First-principles data

TiAl on InAlAs2(001) | r²SCAN with HSE06 band edges (remark: this method failed a lab check: a barrier's change between two contacts on one III–V crystal; this method failed a lab check: a barrier's change between two nitrides or other such compounds on Si or Ge) | electron Schottky barrier 0.47 eV | hole Schottky barrier 0.89 eV
PdBi₂ on an AlP(001) substrate | r²SCAN with HSE06 band edges (remark: this method failed its lab check) | electron Schottky barrier 0.74 eV | hole Schottky barrier 1.51 eV